Task: estimate the r2SCAN+rVV10 result for RbVCrO6 [Imma] (4 GPa).
Answer: directionally averaged hole effective mass (harmonic mean) 0.900 m₀